amorphous InGaZnO4 of low density (5.24 g/cm³), O atom (bonded to 1 In and 2 Ga; 3.18 Å from the defect) at an O vacancy (charge 0; the missing O was bonded to 2 Ga and 1 Zn; nearest metals Zn at 1.4 Å, Ga at 1.7 Å, Ga at 2.8 Å, Ga at 3.6 Å and In at 3.7 Å) | HSE06 on r²SCAN geometries (remark: such values missed their lab check; a learned potential made the glass) | oxygen-17 quadrupolar coupling C_Q: 4.94 MHz
amorphous 3:1:2 indium-gallium-zinc oxide, O atom (bonded to 3 In and 1 Zn at 1.95 to 2.23 Å), non-defective cell, melt-quench realization 5 | HSE06 on r²SCAN geometries (remark: such values missed their lab check; a learned potential made the glass) | oxygen-17 quadrupolar coupling C_Q: -0.75 MHz
amorphous 1:3:6 indium-gallium-zinc oxide, O atom (bonded to 1 In, 1 Ga and 2 Zn at 1.87 to 2.36 Å), non-defective cell, melt-quench realization 3 | LAK on r²SCAN geometries (remark: such values missed their lab check; a learned potential made the glass) | oxygen-17 quadrupolar coupling C_Q: -3.11 MHz
amorphous 2:1:2 indium-gallium-zinc oxide, O atom (bonded to 2 In and 2 Zn; 2.88 Å from the defect) at an O vacancy holding one H (charge +1; as H on metal; the missing O was bonded to 3 In and 1 Ga; nearest metals Ga at 1.8 Å, In at 2.4 Å, In at 2.5 Å, In at 2.5 Å and Ga at 3.6 Å) | LAK on r²SCAN geometries (remark: such values missed their lab check; a learned potential made the glass) | oxygen-17 quadrupolar coupling C_Q: -1.84 MHz
Ga-Zn-O in the amorphous phase (Ga:Zn at. ratio 2:1), O atom (bonded to 1 Ga and 2 Zn; 3.65 Å from the defect) at an O vacancy holding one H (charge -1; as H on metal; the missing O was bonded to 2 Ga and 1 Zn; nearest metals Ga at 1.3 Å, Ga at 2.0 Å, Zn at 2.1 Å, Ga at 3.1 Å and Ga at 3.3 Å) | HSE06 on r²SCAN geometries (remark: such values missed their lab check; a learned potential made the glass; metals trap two of the electrons, and in HSE06 such forms are almost never as stable as charge +1) | oxygen-17 quadrupolar coupling C_Q: 5.61 MHz
amorphous 5:1:3 indium-gallium-zinc oxide, O atom (bonded to 3 In and 1 Zn; 2.51 Å from the defect) at interstitial H (charge -1; as a hydroxyl; nearest metals In at 2.4 Å, In at 2.6 Å, In at 2.6 Å, Ga at 2.7 Å and In at 3.0 Å) | r2SCAN meta-GGA (remark: such values missed their lab check; a learned potential made the glass; the structure isn't a minimum in HSE06; it may ionize in a larger cell; metals trap two of the electrons, and in HSE06 such forms are almost never as stable as charge +1) | oxygen-17 quadrupolar coupling C_Q: 3.12 MHz | quadrupolar asymmetry: 0.87
amorphous 4:1:1 indium-gallium-zinc oxide, O atom (bonded to 3 In and 1 Ga at 1.92 to 2.35 Å), non-defective cell, melt-quench realization 3 | r²SCAN with semicore states (remark: such values missed their lab check; a learned potential made the glass) | oxygen-17 quadrupolar coupling C_Q: -2.74 MHz
amorphous 3:2:1 indium-gallium-zinc oxide, O atom (bonded to 1 In and 2 Ga; 3.12 Å from the defect) at interstitial H (charge -1; as a hydroxyl; nearest metals Zn at 2.3 Å, In at 2.5 Å, Ga at 2.6 Å, In at 2.8 Å and In at 3.4 Å) | r2SCAN meta-GGA (remark: such values missed their lab check; a learned potential made the glass; it may ionize in a larger cell; metals trap two of the electrons, and in HSE06 such forms are almost never as stable as charge +1) | oxygen-17 quadrupolar coupling C_Q: 5.63 MHz | quadrupolar asymmetry: 0.14